DFT results

[hybrid DFT (HSE06)] 2H-AlN, N-B pair (Nᵢ–B_{Al}), charge 0, spin 1/2, about Cs symmetry, nucleus: N with 1 N at 1.36 Å, 1 B at 1.51 Å and 3 Al at 2.07 to 2.29 Å, part of the defect and with the most spin: isotropic part of the nitrogen-14 hyperfine tensor = 23.8 MHz, axial part b of the ¹⁴N hyperfine interaction (A∥ = a_iso + 2b) = 31.4 MHz, quadrupolar coupling constant CQ for nitrogen-14 = -4.79 MHz, η = 0.21, spin density integrated over the atom's Voronoi cell = 0.580 electrons, l = 0 projected spin population in the atom's PAW sphere = 0.016 electrons
[r2SCAN on HSE06 geometries] wurtzite GaN, Li-As pair (Li_{Ga}–As_{N}), charge +1, spin 1/2, about C1 symmetry, nucleus: N with 3 Ga at 1.89 to 1.91 Å and 1 Li at 1.93 Å, 2.84 Å from the atom with the most spin (remark: a lower, rearranged state exists; in a test radical the isotropic part was over 25% off the all-electron value): isotropic part of the nitrogen-14 hyperfine tensor = 17.9 MHz, axial part b of the ¹⁴N hyperfine interaction (A∥ = a_iso + 2b) = 5.25 MHz
[r2SCAN on HSE06 geometries] h-BN, Be-Be pair (Be_{B}–Be_{B}), at the measured lattice, charge +1, spin 3/2, about C1 symmetry, nucleus: N with 2 B at 1.42 to 1.44 Å and 1 Be at 1.57 Å, 2.75 Å from the atom with the most spin (remark: in a test radical the isotropic part was over 25% off the all-electron value): isotropic part of the nitrogen-14 hyperfine tensor = 5.54 MHz, axial part b of the ¹⁴N hyperfine interaction (A∥ = a_iso + 2b) = 4.98 MHz